formula, case, theory, remark, thermochemical threshold Eth(0 K) [eV]
gas-phase dissociative electron attachment e⁻ + SnCl2(OMe) → SnCl2 + OCH3⁻, -, B2GP-PLYP-D3(BJ)//ωB97X-D3(BJ), not checked against measurements, -0.22
gas-phase dissociative ionization e⁻ + CH2NMe2 → CH3N(CH)CH3⁺ + H + 2 e⁻, parent molecule: dimethylaminomethyl radical, r²SCAN-D4//ωB97X-D3(BJ), not checked against measurements, 10.42
gas-phase negative ion formation via e⁻ + AuCl(N2) → Au(N2) + Cl⁻, -, B2GP-PLYP-D3(BJ)//ωB97X-D3(BJ), "not checked against measurements; a ligand is only loosely held, with no true bond", 0.57
gas-phase dissociative electron attachment e⁻ + AlMe2(CF3) → AlMe2 + CF3⁻, -, PBE0-D3(BJ)//ωB97X-D3(BJ), not checked against measurements, 1.82
electron-impact cracking of SiH2(OH) gas to SiH2⁺ + OH + 2e⁻, -, B2GP-PLYP-D3(BJ)//ωB97X-D3(BJ), not checked against measurements, 13.20
gas-phase negative ion formation via e⁻ + RuF3 → RuF2 + F⁻, -, CCSD(T)//ωB97X-D3(BJ), not checked against measurements, -0.24
fragmentation of an isolated Hf(SiH3)Cl3 molecule into HfCl3⁻ and SiH3 upon electron attachment, -, ωB97M-V//ωB97X-D3(BJ), not checked against measurements, 1.34
the gas-phase dissociative ionization e⁻ + GeMe3Et → GeMe3⁺ + C2H5 + 2 e⁻, -, B2GP-PLYP-D3(BJ)//ωB97X-D3(BJ), not checked against measurements, 9.51
gas-phase dissociative electron attachment e⁻ + Ir(C5Me5)(C2H4)2 → Ir(C2H4)2 + C5Me5⁻, -, PBE0-D3(BJ)//ωB97X-D3(BJ), not checked against measurements, 2.63
gas-phase dissociative electron attachment e⁻ + ZnHPh → ZnPh + H⁻, -, ωB97M-V//ωB97X-D3(BJ), not checked against measurements, 2.63
the gas-phase dissociative electron attachment e⁻ + GeCl2I → GeCl2⁻ + I, -, PBE0-D3(BJ)//ωB97X-D3(BJ), not checked against measurements, -0.54
gas-phase ion-pair formation e⁻ + GaMe(NEt2) → Ga(NEt2)⁺ + CH3⁻ + e⁻, -, B2GP-PLYP-D3(BJ)//ωB97X-D3(BJ), not checked against measurements, 8.36